Calculated properties

P_N in beta-silicon nitride (space group P6_3/m) (charge -1, spin 1/2, on the N site with 3 Si at a mean 1.74 Å, about C1 symmetry, nucleus: N with 3 Si at 1.70 to 1.76 Å, 1.76 Å from the atom with the most spin) was studied in HSE06 (remark: this charge is never the stable one), where its nitrogen-14 hyperfine interaction tensor eigenvalue closest to zero equals 46.7 MHz, its nitrogen-14 hyperfine interaction tensor eigenvalue with the middle absolute value equals 46.9 MHz, its A(¹⁴N) principal value (largest in magnitude) equals 51.7 MHz and its core-polarization contribution to the ¹⁴N isotropic hyperfine coupling constant equals -0.42 MHz.